Simulation summary

crystal & system & method & remark & isotropic ⁶⁷Zn hyperfine coupling [MHz] & principal ⁶⁷Zn hyperfine value (smallest in size) [MHz] & principal ⁶⁷Zn hyperfine value (middle in size) [MHz] & principal ⁶⁷Zn hyperfine value (largest in size) [MHz] \\
\hline
amorphous InGaZnO4 of low density (5.53 g/cm³) & Zn atom (neighbours O at 1.93, 1.93, 2.15 and 2.27 Å; H at 1.80 Å; nearest metal Zn at 2.96 Å; 1.8 Å from the defect) at interstitial H (charge 0; as H on metal; nearest metals Zn at 1.8 Å, Zn at 1.8 Å, Zn at 2.5 Å, Zn at 2.6 Å and Ga at 2.8 Å) & r2SCAN meta-GGA & a learned potential made the glass; the structure isn't a minimum in HSE06; the isotropic part lacks core polarization; this form is never the stable one in HSE06 & -23.6 & -6.1 & -30.8 & -33.7 \\